Relaxed structures from a DFT study of Mg on Al's site next to Y on Al's site in AlN (P63mc)

They can include metastable forms and reference structures, such as a clean host or a free molecule. Learned potentials proposed many of the starting structures, and made any amorphous part.

A periodic cell (Al148MgN150Y, charge +1, net moment 2 μB), relaxed in HSE06:
300
Lattice="15.5237 0 0 -7.7618 13.4439 0 0 0 14.9044" pbc="T T T"
Al 6.211 7.149 0
Al 4.662 9.769 0.022
Al 7.773 9.854 0
Al 6.31 12.591 0.017
N 1.549 9.628 1.826
N -0.207 12.659 1.82
N 3.518 12.755 1.8
N 0.013 1.801 1.895
N 3.1 1.798 1.893
N 6.178 1.834 1.889
N 9.314 1.777 1.898
N 12.47 1.841 1.887
N -1.544 4.485 1.895
N 1.555 4.476 1.894
N 4.655 4.481 1.893
N 7.758 4.484 1.897
N 10.865 4.479 1.896
N -0.02 7.126 1.894
N 3.124 7.124 1.892
N -3.11 7.167 1.895
N 6.209 7.167 1.897
N 9.311 7.169 1.894
N -4.663 9.857 1.896
N -1.553 9.859 1.892
N 4.647 9.859 1.91
N 7.759 9.858 1.9
N -6.202 12.552 1.893
N -3.154 12.553 1.892
N 6.288 12.566 1.897
Y 1.648 11.715 2.294
Al 1.56 0.901 2.484
Al 4.646 0.901 2.478
Al 7.703 0.946 2.484
Al 13.999 0.919 2.496
Al 10.923 1.04 2.514
Al 0.006 3.591 2.484
Al 3.105 3.585 2.482
Al 6.198 3.602 2.487
Al 9.307 3.595 2.482
Al 12.433 3.625 2.49
Al -1.564 6.265 2.489
Al 1.549 6.261 2.481
Al 4.666 6.254 2.49
Al 7.765 6.273 2.486
Al 10.862 6.276 2.481
Al -0.027 8.903 2.484
Al 3.111 8.885 2.499
Al 6.222 8.944 2.497
Al -3.11 8.959 2.48
Al 9.317 8.955 2.485
Al -4.668 11.646 2.49
Al 4.827 11.622 2.537
Al 7.813 11.642 2.502
Al -1.619 11.658 2.482
N 1.553 0.895 4.381
N 4.657 0.896 4.378
N 7.759 0.898 4.381
N 10.872 0.9 4.388
N 13.973 0.896 4.39
N 0 3.586 4.381
N 3.105 3.586 4.38
N 6.209 3.588 4.383
N 9.314 3.581 4.379
N 12.42 3.587 4.384
N -1.556 6.273 4.385
N 1.552 6.274 4.38
N 4.66 6.272 4.386
N 7.762 6.274 4.381
N 10.864 6.273 4.378
N -3.105 8.963 4.378
N 0 8.961 4.383
N 3.107 8.958 4.391
N 6.208 8.963 4.388
N 9.313 8.961 4.38
N -4.66 11.649 4.385
N 4.671 11.648 4.402
N 7.766 11.65 4.391
N -1.554 11.652 4.381
N 1.569 11.66 4.51
Al 0.008 1.798 4.971
Al 3.106 1.794 4.966
Al 6.203 1.796 4.972
Al 9.306 1.794 4.979
Al 12.429 1.803 4.987
Al -1.549 4.484 4.972
Al 1.554 4.481 4.967
Al 4.656 4.479 4.972
Al 7.76 4.482 4.968
Al 10.864 4.484 4.968
Al -3.107 7.171 4.967
Al -0.001 7.167 4.971
Al 3.104 7.16 4.977
Al 6.211 7.164 4.974
Al 9.314 7.169 4.969
Al 1.55 9.849 5.002
Al 4.656 9.848 4.993
Al -4.657 9.857 4.968
Al -1.553 9.859 4.968
Al 7.766 9.854 4.976
Al -3.107 12.549 4.971
Al -6.202 12.551 4.977
Al -0.009 12.552 4.999
Al 3.124 12.558 5.031
Al 6.227 12.554 4.997
N 0.002 1.794 6.865
N 3.105 1.793 6.862
N 6.209 1.794 6.866
N 9.316 1.789 6.875
N 12.419 1.795 6.877
N -1.551 4.481 6.865
N 1.553 4.481 6.863
N 4.657 4.481 6.866
N 7.762 4.482 6.863
N 10.866 4.482 6.862
N -3.107 7.17 6.862
N -0.001 7.169 6.867
N 3.106 7.168 6.87
N 6.21 7.17 6.867
N 9.313 7.17 6.864
N 1.552 9.848 6.894
N -4.659 9.858 6.863
N -1.552 9.859 6.867
N 4.656 9.862 6.887
N 7.762 9.858 6.869
N -6.209 12.549 6.869
N -3.106 12.548 6.866
N 6.212 12.547 6.886
N -0.009 12.553 6.891
N 3.122 12.557 6.91
Al 4.656 0.897 7.45
Al 9.314 3.59 7.45
Al -1.555 6.275 7.449
Al -3.106 8.961 7.449
Al 1.555 0.899 7.452
Al 7.756 0.9 7.463
Al 10.869 0.904 7.479
Al 13.978 0.903 7.456
Al 0.002 3.588 7.451
Al 3.104 3.585 7.45
Al 6.209 3.587 7.451
Al 12.419 3.594 7.452
Al 1.551 6.271 7.451
Al 4.658 6.271 7.453
Al 7.763 6.273 7.451
Al 10.866 6.275 7.45
Al -0.005 8.958 7.461
Al 3.102 8.955 7.467
Al 6.214 8.958 7.455
Al 9.317 8.96 7.452
Al -4.656 11.65 7.45
Al 7.771 11.648 7.457
Al -1.558 11.65 7.461
Al 1.551 11.652 7.454
Al 4.663 11.652 7.486
N 1.553 0.898 9.347
N 4.655 0.898 9.344
N 13.977 0.902 9.347
N 0.001 3.587 9.346
N 3.104 3.585 9.346
N 6.209 3.587 9.346
N 9.314 3.592 9.342
N 12.418 3.592 9.344
N -1.555 6.275 9.343
N 1.551 6.272 9.345
N 4.658 6.273 9.348
N 7.762 6.275 9.347
N 10.865 6.275 9.346
N -3.109 8.961 9.344
N 6.214 8.96 9.349
N 9.314 8.961 9.348
N -4.658 11.649 9.345
N 7.758 0.898 9.356
N 10.867 0.898 9.378
N -0.003 8.961 9.356
N 3.102 8.959 9.361
N 7.767 11.649 9.351
N -1.556 11.651 9.356
N 1.553 11.654 9.366
N 4.654 11.655 9.392
Al 0.007 1.799 9.934
Al 3.106 1.795 9.933
Al 6.203 1.796 9.932
Al 9.305 1.805 9.929
Al 12.429 1.805 9.928
Al -1.551 4.485 9.929
Al 1.553 4.481 9.932
Al 4.656 4.48 9.931
Al 7.76 4.483 9.931
Al 10.865 4.485 9.933
Al -3.107 7.17 9.931
Al -0.002 7.164 9.929
Al 3.103 7.161 9.933
Al 6.211 7.165 9.932
Al 9.314 7.169 9.933
Al 4.66 9.843 9.922
Al -4.657 9.858 9.931
Al -1.56 9.855 9.93
Al 1.547 9.858 9.941
Al 7.766 9.856 9.933
Al -0.006 12.548 9.94
Al -6.204 12.551 9.93
Al -3.11 12.551 9.928
Al 6.226 12.558 9.921
Al 3.089 12.552 9.964
N 0.007 1.797 11.831
N 3.104 1.795 11.83
N 6.201 1.797 11.826
N 9.3 1.811 11.813
N 12.44 1.809 11.814
N -1.547 4.485 11.824
N 1.554 4.48 11.829
N 4.655 4.481 11.827
N 7.758 4.486 11.827
N 10.865 4.483 11.831
N -3.108 7.169 11.828
N -0.002 7.159 11.821
N 3.104 7.161 11.828
N 6.209 7.168 11.83
N 9.312 7.171 11.831
N 4.662 9.842 11.821
N -4.661 9.859 11.829
N -1.563 9.854 11.822
N 1.547 9.852 11.846
N 7.761 9.859 11.832
N -0.01 12.548 11.845
N -6.207 12.552 11.826
N -3.116 12.553 11.821
N 6.228 12.56 11.821
N 3.092 12.551 11.916
Al 4.684 11.639 12.304
Al 1.557 0.9 12.414
Al 4.654 0.898 12.414
Al 7.756 0.911 12.401
Al 13.979 0.911 12.409
Al 10.869 0.965 12.392
Al 0.002 3.591 12.413
Al 3.105 3.586 12.414
Al 6.207 3.589 12.412
Al 9.308 3.598 12.418
Al 12.425 3.601 12.413
Al -1.556 6.273 12.412
Al 1.548 6.269 12.413
Al 4.657 6.268 12.413
Al 7.762 6.274 12.414
Al 10.865 6.276 12.416
Al -0.021 8.945 12.401
Al 3.105 8.947 12.401
Al -3.112 8.959 12.416
Al 6.218 8.952 12.41
Al 9.316 8.96 12.416
Al -1.577 11.645 12.399
Al -4.659 11.65 12.41
Al 7.778 11.65 12.404
Al 1.507 11.627 12.464
N 10.885 1.082 14.25
N 4.894 11.524 14.233
N 1.554 0.898 14.315
N 4.654 0.897 14.314
N 7.758 0.92 14.293
N 13.978 0.907 14.314
N 0.003 3.591 14.313
N 3.105 3.586 14.313
N 6.206 3.593 14.309
N 9.301 3.614 14.317
N 12.437 3.626 14.309
N -1.56 6.273 14.307
N 1.548 6.27 14.314
N 4.66 6.269 14.311
N 7.761 6.279 14.313
N 10.862 6.279 14.314
N -0.042 8.92 14.288
N 3.117 8.94 14.296
N 6.224 8.948 14.315
N -3.117 8.957 14.314
N 9.312 8.961 14.315
N -4.667 11.646 14.306
N -1.607 11.636 14.286
N 7.79 11.645 14.304
N 1.446 11.579 14.39
Mg 3.138 12.606 14.639
Al -0.095 12.571 14.847
Al 0.014 1.81 14.901
Al 3.106 1.798 14.901
Al 6.2 1.806 14.895
Al 9.309 1.821 14.885
Al 12.436 1.846 14.885
Al -1.543 4.496 14.9
Al 1.555 4.48 14.901
Al 4.655 4.478 14.9
Al 7.752 4.49 14.901
Al 10.867 4.49 14.895
Al -0.015 7.148 14.901
Al 3.104 7.143 14.9
Al -3.108 7.168 14.899
Al 9.314 7.169 14.9
Al 1.517 9.762 14.855
Al -4.66 9.857 14.9
Al -1.566 9.852 14.89
Al -3.128 12.549 14.9
Al -6.188 12.555 14.902

A periodic cell (Al148MgN150Y, net moment 1 μB), relaxed in HSE06:
300
Lattice="15.5237 0 0 -7.7618 13.4439 0 0 0 14.9044" pbc="T T T"
N 1.547 9.609 1.819
N -0.22 12.668 1.819
N 0.012 1.8 1.896
N 3.099 1.799 1.895
N 6.175 1.837 1.892
N 9.309 1.787 1.904
N 12.468 1.851 1.889
N -1.544 4.487 1.896
N 1.554 4.475 1.895
N 4.653 4.48 1.895
N 7.756 4.486 1.9
N 10.864 4.483 1.898
N -0.022 7.122 1.895
N 3.125 7.119 1.892
N -3.109 7.168 1.897
N 6.21 7.163 1.9
N 9.311 7.169 1.896
N -4.662 9.857 1.897
N -1.551 9.86 1.893
N 4.649 9.858 1.904
N 7.761 9.857 1.898
N -6.201 12.554 1.896
N -3.158 12.554 1.895
N 6.284 12.562 1.889
N 3.474 12.762 1.873
Y 1.626 11.695 2.288
Al 1.556 0.9 2.482
Al 4.645 0.902 2.478
Al 7.704 0.95 2.483
Al 13.992 0.909 2.481
Al 10.923 1.049 2.518
Al 0.004 3.588 2.482
Al 3.104 3.585 2.482
Al 6.197 3.604 2.488
Al 9.305 3.598 2.483
Al 12.434 3.624 2.487
Al -1.564 6.263 2.489
Al 1.551 6.261 2.478
Al 4.667 6.255 2.488
Al 7.764 6.276 2.485
Al 10.862 6.277 2.481
Al -0.026 8.898 2.48
Al 3.122 8.887 2.483
Al 6.216 8.949 2.483
Al -3.109 8.961 2.479
Al 9.314 8.958 2.481
Al -4.673 11.648 2.489
Al 4.817 11.624 2.518
Al 7.803 11.646 2.487
Al -1.622 11.662 2.48
N 1.553 0.896 4.381
N 4.656 0.897 4.38
N 7.757 0.9 4.383
N 10.869 0.911 4.397
N 13.971 0.897 4.383
N -0.001 3.587 4.381
N 3.105 3.586 4.381
N 6.208 3.589 4.386
N 9.313 3.586 4.382
N 12.42 3.591 4.385
N -1.556 6.274 4.386
N 1.552 6.274 4.38
N 4.659 6.272 4.386
N 7.763 6.275 4.382
N 10.865 6.275 4.379
N -3.105 8.963 4.379
N 0 8.96 4.382
N 3.105 8.958 4.383
N 6.209 8.962 4.382
N 9.314 8.961 4.379
N -4.659 11.649 4.386
N 4.67 11.648 4.397
N -1.555 11.653 4.381
N 7.767 11.65 4.385
N 1.566 11.66 4.51
Al 0.004 1.796 4.967
Al 3.104 1.794 4.966
Al 6.203 1.797 4.972
Al 9.305 1.797 4.981
Al 12.431 1.804 4.985
Al -1.549 4.485 4.972
Al 1.553 4.481 4.966
Al 4.655 4.481 4.973
Al 7.76 4.484 4.969
Al 10.865 4.485 4.969
Al -3.107 7.172 4.967
Al -0.001 7.168 4.971
Al 3.104 7.164 4.972
Al 6.21 7.168 4.969
Al 9.314 7.171 4.968
Al 4.656 9.85 4.981
Al -4.658 9.857 4.967
Al -1.552 9.86 4.968
Al 1.552 9.85 4.999
Al 7.764 9.856 4.969
Al -6.206 12.55 4.972
Al -3.108 12.549 4.971
Al -0.008 12.553 4.999
Al 3.125 12.56 5.02
Al 6.225 12.553 4.985
N 0.001 1.794 6.862
N 3.104 1.794 6.863
N 6.208 1.795 6.868
N 9.314 1.791 6.877
N 12.42 1.796 6.876
N -1.551 4.482 6.866
N 1.552 4.481 6.863
N 4.656 4.481 6.867
N 7.761 4.483 6.864
N 10.866 4.483 6.864
N -3.107 7.171 6.863
N -0.001 7.169 6.867
N 3.105 7.169 6.868
N 6.21 7.17 6.864
N 9.314 7.171 6.864
N 1.553 9.848 6.891
N -4.658 9.858 6.863
N -1.552 9.86 6.867
N 4.655 9.861 6.877
N 7.762 9.858 6.864
N -6.209 12.549 6.866
N -3.106 12.548 6.867
N 6.213 12.548 6.876
N -0.01 12.554 6.891
N 3.122 12.558 6.901
Al -3.106 8.962 7.45
Al 1.553 0.898 7.451
Al 4.655 0.898 7.451
Al 7.757 0.9 7.466
Al 10.87 0.902 7.478
Al 13.976 0.9 7.456
Al 0.001 3.586 7.451
Al 3.103 3.585 7.451
Al 6.209 3.587 7.452
Al 9.314 3.589 7.453
Al 12.419 3.592 7.454
Al -1.555 6.275 7.45
Al 1.552 6.272 7.451
Al 4.658 6.273 7.452
Al 7.762 6.275 7.452
Al 10.865 6.275 7.452
Al -0.003 8.96 7.462
Al 3.104 8.957 7.466
Al 6.212 8.961 7.453
Al 9.314 8.962 7.452
Al 7.767 11.649 7.454
Al -4.658 11.65 7.45
Al -1.557 11.652 7.462
Al 1.555 11.653 7.453
Al 4.663 11.652 7.478
N 1.552 0.897 9.346
N 4.654 0.898 9.345
N 13.976 0.899 9.345
N 0 3.586 9.346
N 3.104 3.585 9.347
N 6.209 3.587 9.347
N 9.314 3.59 9.345
N 12.418 3.59 9.346
N -1.555 6.274 9.344
N 1.552 6.271 9.345
N 4.658 6.274 9.347
N 7.762 6.275 9.347
N 10.865 6.275 9.348
N -3.109 8.961 9.344
N 6.213 8.961 9.345
N 9.313 8.962 9.348
N -4.659 11.65 9.344
N 7.765 11.649 9.346
N 7.758 0.898 9.358
N 10.867 0.895 9.373
N -0.002 8.962 9.357
N 3.103 8.96 9.358
N -1.555 11.651 9.357
N 1.555 11.654 9.361
N 4.656 11.654 9.373
Al 0.002 1.795 9.936
Al 3.103 1.794 9.935
Al 6.204 1.795 9.934
Al 9.31 1.801 9.934
Al 12.426 1.799 9.934
Al -1.552 4.483 9.932
Al 1.552 4.481 9.935
Al 4.656 4.481 9.933
Al 7.761 4.483 9.934
Al 10.865 4.483 9.937
Al -3.107 7.17 9.933
Al -0.001 7.165 9.931
Al 3.104 7.165 9.934
Al 6.21 7.169 9.934
Al 9.313 7.17 9.936
Al -4.659 9.858 9.933
Al -1.558 9.856 9.932
Al 1.551 9.861 9.945
Al 4.661 9.852 9.934
Al 7.762 9.858 9.937
Al -6.209 12.549 9.932
Al 0.001 12.547 9.944
Al -3.11 12.55 9.931
Al 6.218 12.552 9.934
Al 3.1 12.546 9.977
N 0.004 1.796 11.832
N 3.103 1.795 11.83
N 6.2 1.797 11.827
N 9.303 1.808 11.816
N 12.435 1.805 11.818
N -1.549 4.483 11.825
N 1.553 4.48 11.83
N 4.655 4.481 11.828
N 7.758 4.485 11.829
N 10.865 4.483 11.833
N -3.107 7.169 11.83
N -0.002 7.159 11.822
N 3.103 7.161 11.827
N 6.21 7.166 11.829
N 9.313 7.17 11.832
N 4.664 9.842 11.816
N -4.66 9.858 11.83
N -1.563 9.854 11.823
N 1.548 9.853 11.847
N 7.762 9.858 11.833
N -0.008 12.547 11.847
N -6.206 12.551 11.825
N -3.116 12.553 11.822
N 6.228 12.557 11.818
N 3.099 12.545 11.903
Al 1.553 0.897 12.417
Al 4.653 0.897 12.416
Al 7.758 0.91 12.405
Al 10.868 0.943 12.412
Al 13.975 0.899 12.416
Al 0 3.587 12.417
Al 3.104 3.585 12.416
Al 6.207 3.589 12.415
Al 9.309 3.593 12.423
Al 12.423 3.593 12.417
Al -1.555 6.272 12.414
Al 1.551 6.271 12.416
Al 4.658 6.271 12.415
Al 7.761 6.274 12.419
Al 10.865 6.274 12.419
Al -0.017 8.947 12.402
Al -3.111 8.959 12.418
Al 3.114 8.954 12.404
Al 6.213 8.956 12.423
Al 9.313 8.962 12.419
Al -1.574 11.646 12.402
Al 4.698 11.63 12.412
Al -4.661 11.651 12.414
Al 7.77 11.652 12.417
Al 1.523 11.635 12.475
N 1.555 0.898 14.315
N 4.652 0.898 14.316
N 7.753 0.925 14.294
N 13.977 0.9 14.316
N 10.872 1.072 14.266
N 0.003 3.588 14.315
N 3.104 3.586 14.314
N 6.204 3.594 14.311
N 9.298 3.616 14.321
N 12.435 3.622 14.311
N -1.56 6.271 14.309
N 1.551 6.27 14.316
N 4.661 6.266 14.311
N 7.762 6.274 14.316
N 10.863 6.278 14.317
N -0.042 8.918 14.287
N 3.124 8.941 14.295
N 6.227 8.934 14.321
N -3.116 8.957 14.316
N 9.315 8.959 14.317
N -4.664 11.648 14.309
N -1.613 11.638 14.287
N 4.811 11.57 14.266
N 7.801 11.647 14.311
N 1.431 11.582 14.398
Mg 3.162 12.582 14.683
Al 1.526 9.764 14.846
Al -0.096 12.574 14.846
Al 0.004 1.796 14.9
Al 3.103 1.796 14.902
Al 6.199 1.807 14.897
Al 9.313 1.819 14.887
Al 12.43 1.832 14.884
Al -1.545 4.491 14.901
Al 1.554 4.479 14.902
Al 4.654 4.48 14.901
Al 7.752 4.491 14.902
Al 10.866 4.486 14.896
Al -0.013 7.148 14.901
Al -3.108 7.167 14.899
Al 3.111 7.155 14.897
Al 6.212 7.158 14.902
Al 9.312 7.17 14.9
Al 4.678 9.845 14.887
Al -4.662 9.859 14.899
Al -1.562 9.854 14.889
Al 7.765 9.858 14.896
Al -3.131 12.549 14.901
Al 6.248 12.539 14.884
Al -6.198 12.55 14.901

A periodic cell (Al148MgN150Y, charge -1), relaxed in HSE06:
300
Lattice="15.5237 0 0 -7.7618 13.4439 0 0 0 14.9044" pbc="T T T"
Al -0.004 1.791 0.001
Al 3.1 1.795 0.001
Al -1.55 4.485 0.001
Al 1.552 4.477 0.001
Al 4.654 4.48 -0.001
Al 7.754 4.489 0.002
Al 6.212 7.16 0.002
Al -6.206 12.549 0.001
N 1.555 9.557 1.801
N -0.261 12.701 1.801
N 0.006 1.796 1.899
N 3.094 1.798 1.898
N 6.168 1.848 1.894
N 9.308 1.795 1.904
N 12.455 1.849 1.898
N -1.549 4.482 1.9
N 1.551 4.47 1.898
N 4.653 4.479 1.897
N 7.758 4.489 1.903
N 10.865 4.488 1.9
N -0.027 7.107 1.896
N 3.131 7.107 1.894
N -3.108 7.17 1.9
N 6.213 7.164 1.903
N 9.314 7.17 1.898
N -4.659 9.857 1.9
N -1.544 9.864 1.896
N 4.656 9.853 1.904
N 7.766 9.855 1.9
N -6.208 12.551 1.9
N -3.173 12.556 1.896
N 6.276 12.552 1.898
N 3.333 12.68 1.944
Y 1.541 11.646 2.36
Al 1.549 0.896 2.482
Al 4.644 0.904 2.477
Al 13.973 0.898 2.476
Al 7.707 0.958 2.474
Al 10.919 0.951 2.491
Al -0.002 3.583 2.482
Al 3.103 3.585 2.483
Al 6.199 3.608 2.49
Al 9.312 3.588 2.483
Al 12.426 3.606 2.488
Al -1.568 6.255 2.491
Al 1.553 6.26 2.478
Al 4.672 6.254 2.49
Al 7.765 6.276 2.487
Al 10.863 6.276 2.483
Al -0.019 8.883 2.474
Al 3.13 8.885 2.474
Al -3.104 8.964 2.48
Al 6.211 8.96 2.483
Al 9.314 8.959 2.483
Al -4.682 11.648 2.491
Al 7.783 11.648 2.488
Al -1.631 11.676 2.474
Al 4.73 11.67 2.491
N 1.553 0.896 4.383
N 4.655 0.898 4.381
N 7.756 0.901 4.384
N 10.871 0.922 4.405
N 13.972 0.897 4.384
N -0.001 3.586 4.383
N 3.105 3.586 4.383
N 6.208 3.591 4.389
N 9.312 3.591 4.384
N 12.421 3.597 4.389
N -1.556 6.273 4.389
N 1.552 6.272 4.381
N 4.661 6.27 4.389
N 7.764 6.276 4.385
N 10.866 6.277 4.382
N -3.103 8.964 4.381
N 0.001 8.957 4.381
N 3.106 8.956 4.384
N 6.213 8.959 4.384
N 9.316 8.961 4.382
N -4.66 11.649 4.389
N 4.681 11.644 4.405
N 7.772 11.648 4.389
N -1.557 11.656 4.381
N 1.549 11.65 4.581
Al -0.001 1.793 4.965
Al 3.103 1.793 4.966
Al 6.206 1.797 4.97
Al 9.314 1.796 4.972
Al 12.424 1.802 4.976
Al -1.551 4.483 4.973
Al 1.552 4.48 4.966
Al 4.655 4.481 4.974
Al 7.762 4.484 4.969
Al 10.866 4.484 4.968
Al -3.106 7.172 4.968
Al -0.001 7.166 4.971
Al 3.106 7.165 4.97
Al 6.212 7.17 4.969
Al 9.315 7.171 4.969
Al 1.554 9.84 5.017
Al -4.657 9.857 4.968
Al -1.548 9.862 4.965
Al 4.659 9.858 4.972
Al 7.763 9.857 4.968
Al -6.208 12.549 4.973
Al -3.109 12.55 4.97
Al 6.22 12.548 4.976
Al -0.016 12.56 5.017
Al 3.129 12.562 4.99
N 0.003 1.795 6.863
N 3.103 1.794 6.864
N 6.205 1.797 6.868
N 9.311 1.794 6.875
N 12.424 1.8 6.874
N -1.551 4.482 6.868
N 1.552 4.48 6.864
N 4.655 4.481 6.869
N 7.761 4.484 6.866
N 10.866 4.485 6.865
N -3.106 7.171 6.865
N -0.002 7.167 6.868
N 3.106 7.165 6.868
N 6.21 7.169 6.866
N 9.314 7.171 6.866
N 1.552 9.835 6.905
N -4.658 9.858 6.865
N -1.551 9.86 6.868
N 4.656 9.856 6.875
N 7.764 9.857 6.865
N -6.208 12.55 6.868
N -3.109 12.548 6.868
N 6.218 12.549 6.874
N -0.021 12.56 6.905
N 3.126 12.56 6.891
Al 1.558 11.655 7.431
Al 1.552 0.898 7.452
Al 4.655 0.898 7.451
Al 7.757 0.905 7.468
Al 10.871 0.9 7.463
Al 13.974 0.899 7.451
Al 0 3.584 7.452
Al 3.103 3.585 7.452
Al 6.209 3.588 7.452
Al 9.314 3.588 7.451
Al 12.419 3.589 7.453
Al -1.555 6.273 7.452
Al 1.552 6.272 7.451
Al 4.659 6.273 7.452
Al 7.762 6.275 7.453
Al 10.866 6.275 7.453
Al -3.105 8.963 7.451
Al -0.004 8.957 7.468
Al 3.109 8.955 7.468
Al 6.211 8.962 7.451
Al 9.314 8.962 7.453
Al -4.659 11.651 7.451
Al -1.56 11.652 7.468
Al 4.662 11.654 7.463
Al 7.765 11.65 7.452
N 1.551 0.897 9.348
N 4.653 0.898 9.346
N 13.975 0.899 9.342
N 0 3.585 9.348
N 3.103 3.585 9.348
N 6.208 3.587 9.347
N 9.313 3.592 9.343
N 12.417 3.59 9.346
N -1.556 6.273 9.346
N 1.551 6.27 9.346
N 4.658 6.273 9.347
N 7.762 6.275 9.348
N 10.865 6.275 9.349
N -3.109 8.961 9.346
N 6.214 8.96 9.344
N 9.314 8.962 9.349
N -4.66 11.65 9.346
N 7.765 11.648 9.346
N 1.554 11.653 9.346
N 7.757 0.9 9.359
N 10.867 0.897 9.36
N -0.005 8.959 9.36
N 3.105 8.957 9.359
N -1.558 11.65 9.36
N 4.657 11.652 9.36
Al -0.001 1.792 9.938
Al 3.102 1.793 9.937
Al 6.204 1.795 9.936
Al 9.313 1.799 9.932
Al 12.423 1.795 9.932
Al -1.554 4.48 9.935
Al 1.551 4.48 9.937
Al 4.656 4.481 9.935
Al 7.762 4.482 9.936
Al 10.865 4.481 9.938
Al -3.107 7.169 9.936
Al -0.001 7.164 9.934
Al 3.104 7.165 9.936
Al 6.21 7.17 9.936
Al 9.313 7.17 9.938
Al -4.659 9.858 9.936
Al -1.559 9.856 9.936
Al 1.552 9.865 9.94
Al 4.661 9.856 9.932
Al 7.761 9.859 9.938
Al -6.211 12.548 9.934
Al 0.005 12.545 9.94
Al -3.111 12.55 9.934
Al 6.213 12.551 9.932
Al 3.099 12.545 9.962
N 0.001 1.794 11.833
N 3.101 1.794 11.833
N 6.198 1.798 11.826
N 9.304 1.807 11.811
N 12.432 1.801 11.815
N -1.551 4.481 11.827
N 1.551 4.478 11.833
N 4.654 4.48 11.829
N 7.759 4.484 11.83
N 10.865 4.482 11.833
N -3.108 7.169 11.832
N -0.002 7.157 11.824
N 3.103 7.158 11.827
N 6.21 7.167 11.83
N 9.313 7.17 11.834
N 4.664 9.844 11.811
N -4.66 9.858 11.832
N -1.563 9.853 11.824
N 1.549 9.854 11.841
N 7.761 9.858 11.833
N -6.21 12.55 11.827
N -0.006 12.548 11.841
N -3.118 12.553 11.823
N 6.223 12.556 11.815
N 3.097 12.544 11.874
Al 1.549 0.895 12.421
Al 4.653 0.897 12.42
Al 7.761 0.909 12.402
Al 10.866 0.927 12.421
Al 13.968 0.895 12.421
Al -0.003 3.584 12.421
Al 3.103 3.585 12.419
Al 6.207 3.588 12.418
Al 9.311 3.587 12.426
Al 12.42 3.585 12.422
Al -1.556 6.269 12.418
Al 1.551 6.271 12.42
Al 4.658 6.271 12.418
Al 7.76 6.273 12.422
Al 10.865 6.272 12.422
Al -3.11 8.96 12.422
Al -0.012 8.95 12.403
Al 3.115 8.956 12.402
Al 6.209 8.96 12.426
Al 9.311 8.963 12.422
Al -1.57 11.648 12.403
Al 4.683 11.636 12.421
Al -4.663 11.652 12.418
Al 7.762 11.653 12.422
Al 1.534 11.641 12.484
N 1.552 0.898 14.318
N 4.651 0.9 14.318
N 7.751 0.93 14.287
N 13.972 0.897 14.319
N 10.867 1.061 14.261
N 0.001 3.585 14.318
N 3.103 3.585 14.317
N 6.203 3.595 14.312
N 9.298 3.616 14.321
N 12.432 3.617 14.313
N -1.561 6.267 14.311
N 1.552 6.267 14.318
N 4.662 6.264 14.312
N 7.762 6.274 14.318
N 10.864 6.278 14.318
N -0.042 8.915 14.285
N 3.128 8.937 14.287
N 6.228 8.934 14.321
N -3.115 8.957 14.319
N 9.316 8.959 14.318
N -4.668 11.648 14.311
N -1.615 11.639 14.285
N 4.8 11.57 14.261
N 7.795 11.648 14.313
N 1.426 11.579 14.384
Al 1.533 9.769 14.848
Al -0.088 12.577 14.848
Mg 3.168 12.585 14.828
Al 6.202 1.805 14.901
Al 9.318 1.812 14.893
Al 12.416 1.819 14.899
Al 10.866 4.482 14.9
Al -0.012 7.148 14.903
Al -3.107 7.167 14.902
Al 3.112 7.158 14.901
Al 9.312 7.17 14.902
Al -4.661 9.86 14.902
Al -1.556 9.857 14.889
Al 4.675 9.853 14.893
Al 7.762 9.859 14.9
Al -3.131 12.549 14.902
Al 6.231 12.532 14.899
